First-principles data

Q: What does HSE06 give for Zn2Cd2SSeTe2 in P-4 (2 + 2 superlattice)?
A: The formation energy is -0.68 eV/atom.

Task: estimate the HSE06 result for Fe3CuSb4Te4 in #6 (remark: not the ground state; doubtful: it includes the strain energy of another functional's geometry).
Answer: formation energy -0.02 eV/atom

Task: estimate the PET-OMat-S (machine-learned potential) result for Ti2Al3Pt3 in #166 (2 + 2 superlattice).
Answer: formation energy -0.73 eV/atom

Q: What does r²SCAN give for Ca4Cu3Ag3Ga2 in #166 (2 + 2 superlattice)?
A: The formation energy is -0.25 eV/atom.

Q: What does RPA@r2SCAN give for AgCuIn2 in #187?
A: The formation energy is 0.07 eV/atom.

Task: estimate the HSE06 result for Mg3ZnSeSTe2 in Pmm2 (1 + 1 superlattice).
Answer: formation energy -1.11 eV/atom

Q: What does r²SCAN give for ordered Ta0.5Nb0.5RuCoAl in #115 (2 + 2 superlattice)?
A: The formation energy is -0.57 eV/atom.

Task: estimate the N12 result for Li2AgAuP4 in #1 (1 + 1 superlattice) (remark: doubtful: it includes the strain energy of another functional's geometry).
Answer: formation energy -0.22 eV/atom

Q: What does PET-OMAD-S (machine-learned potential) give for TiNbPd4Al2 in #187 (1 + 1 superlattice)?
A: The formation energy is -0.61 eV/atom.

Q: What does BEEF-vdW give for ordered Mo0.5W0.5Cr5 in #51 (2 + 2 superlattice) (remark: doubtful: it includes the strain energy of another functional's geometry)?
A: The formation energy is 0.08 eV/atom.

Q: What does HSE06 give for MgZnSn2Sb4 in P2221 (2 + 2 superlattice)?
A: The formation energy is -0.16 eV/atom.

Task: estimate the r²SCAN result for V3Mo3Sn2 in R32 (1 + 1 superlattice).
Answer: formation energy -0.11 eV/atom

Task: estimate the GGA-PBEsol result for Ti6O in #162.
Answer: formation energy -0.87 eV/atom

Task: estimate the r2SCAN+D3(BJ) result for ordered Hf0.5Zr0.5SnS4 in #11 (2 + 2 superlattice).
Answer: formation energy -1.17 eV/atom

Task: estimate the RPA@r2SCAN result for Ba2AuAs in #225.
Answer: formation energy -1.09 eV/atom

Q: What does MS-B86bl give for IrCo4 in #87 (remark: doubtful: it includes the strain energy of another functional's geometry)?
A: The formation energy is 0.04 eV/atom.

Task: estimate the rVV10 result for TaNbPt2Se6Te2 in P3m1 (2 + 2 superlattice).
Answer: formation energy -0.42 eV/atom

Q: What does r²SCAN give for NiPtZn6 in #123 (1 + 1 superlattice)?
A: The formation energy is -0.30 eV/atom.

Task: estimate the WC result for Co2GaGe in #225.
Answer: formation energy -0.22 eV/atom

Task: estimate the MS2 result for Ga3P2As in #119 (remark: doubtful: it includes the strain energy of another functional's geometry).
Answer: formation energy -0.38 eV/atom

Q: What does GGA-PBEsol give for LaIr2AsSi in #107?
A: The formation energy is -0.91 eV/atom.

Task: estimate the LDA result for Mn3Co in #59 (remark: doubtful: it includes the strain energy of another functional's geometry).
Answer: formation energy -0.11 eV/atom

Task: estimate the RPA@r2SCAN result for TaWS4 in #160 (1 + 1 superlattice).
Answer: formation energy -1.10 eV/atom

Task: estimate the SCAN result for MgCoPtSi2 in #12 (1 + 1 superlattice) (remark: doubtful: it includes the strain energy of another functional's geometry).
Answer: formation energy -0.50 eV/atom